Compound; Theory; Remark; Result
C2/m CoGe(001) on P-43m Cu3TaSe4(100); r2SCAN+rVV10 with HSE06 band edges; this method failed a lab check: a barrier's change between two metals on one substrate; "n-SBH 1.01 eV; p-SBH 1.39 eV"
HfSiO4(101) covered by Nb(110); r2SCAN+rVV10 with HSE06 band edges; -; n-SBH 2.82 eV